First-principles data

Te3O8 in C2 | r2SCAN meta-GGA | volume 14 Å³/atom